PBEsol0 gives HfSeS [P-3m1] (-1.5% biaxial strain in the (0001) plane) a calculated band gap Eg of 1.1 eV.
Measurements on unstrained LaNi2 (phase not stated) find a band gap of 0 eV (a metal, no gap). DFT-LDA gives C15 LaNi2 [Fd-3m] (biaxially strained by +1% in the (111) plane) a calculated band gap Eg of 0.0 eV.